SrYO<sub>2</sub>Br in I4mm by r²SCAN -> CBM effective mass 0.46 m_0
Ag2InGaO4 in P2/c, 2 + 2 superlattice by PBEsol -> CBM effective mass 0.31 m_0
chalcopyrite MgSiP<sub>2</sub> by SCAN+rVV10 -> CBM effective mass 0.34 m_0
SnPbBi2O4Cl2 in Amm2 by r²SCAN -> CBM effective mass 0.37 m_0
Tl<sub>2</sub>K<sub>2</sub>SeS in Pmc2<sub>1</sub>, m/n superlattice, m = 1, n = 1 by r²SCAN -> CBM effective mass 0.57 m_0
TiGeO<sub>4</sub> in P2<sub>1</sub>, m/n superlattice, m = 2, n = 2 by SG4 -> CBM effective mass 2.97 m_0
scandium aluminum gallium nitride Sc<sub>2</sub>AlGaN<sub>4</sub> in Pm, m/n superlattice, m = 3, n = 3 by TASK -> CBM effective mass 0.39 m_0
NbSeSH in P3m1, m/n superlattice, m = 3, n = 3 by rVV10 -> CBM effective mass 0.93 m_0
LiHg<sub>2</sub>InSe<sub>2</sub>S<sub>2</sub> in C2, m/n superlattice, m = 1, n = 1 by rSCAN -> CBM effective mass 0.14 m_0
LiBaCaCuO<sub>4</sub> in Pmm2, m/n superlattice, m = 2, n = 2 by r²SCAN -> CBM effective mass 1.41 m_0
MgAsP in I2<sub>1</sub>2<sub>1</sub>2<sub>1</sub>, m/n superlattice, m = 1, n = 1 by SG4 -> CBM effective mass 0.17 m_0
Hf<sub>2</sub>SiGeO<sub>8</sub> in P2/c, m/n superlattice, m = 2, n = 2 by HSE06 -> CBM effective mass 0.60 m_0